Simulation summary

HSE06 hybrid DFT predicts that orthorhombic intermetallic W₂IrRh₅ (Amm2) has a V/N of 14 Å³/atom.
r2SCAN meta-GGA gives monoclinic HfWO₅ (hafnium tungsten oxide) (Pm) a V/N of 13 Å³/atom.
r2SCAN meta-GGA predicts that rhombohedral H2 Hf1 Te1 (R3m) has a V/N of 14 Å³/atom.
HSE06 hybrid DFT predicts that cubic intermetallic HfZrMoIr (F4̄3m) has a V/N of 18 Å³/atom.
OFR2 predicts that monoclinic N1 O4 Sc6 (C2) has a V/N of 12 Å³/atom.
r2SCAN meta-GGA predicts that triclinic ordered CdSi₀.₅Ge₀.₅P₁.₅As₀.₅ (P1) has a V/N of 23 Å³/atom.
MACE-MPA-0 (machine-learned potential) predicts that orthorhombic intermetallic Ni₇Cu₅ (Pmm2) has a V/N of 11 Å³/atom.
HSE06+D3 gives monoclinic ordered InSe₀.₇₅S₀.₂₅ (P2/m) a V/N of 29 Å³/atom.